Simulation summary

1. Si(100)-(2×1), with one H on each dimer atom, after adding 5.1 HCl per nm², one impact of a neutral 25 eV Ar atom, incident along the normal, aimed at a point 0.1 Å from the highest Si atom, on a line that passes 1.65 Å from Cl 1.1 Å above the top and 0.10 Å from Si at the top, slab at 0 K, depths below the host's highest atom, negative above it: r2SCAN molecular dynamics (remark: one trajectory, not a mean) projectile kinetic energy at 45.7 fs 1.03 eV, projectile kinetic energy at 69.9 fs 1.74 eV, projectile kinetic energy at 92.1 fs 1.84 eV